Within PBEsol, Te on the As site (site 1 of 3) in Ga4AlAs5 (I-4m2) (1 out of 15) is found to have a calculated largest eigenvalue gap in the neighborhood of the Fermi level of 0.551 eV and a calculated gap between the highest occupied and lowest unoccupied levels of 0.000 eV. In experiments on Al0.2Ga0.8As (alloy, F-43m), the band gap is 1.76 eV (film, low temperature, -400 mV bias, photocurrent onset).
Within PBEsol, Nb8Mn3Fe5 (Pm-3m) is found to have a compression modulus of 226 GPa.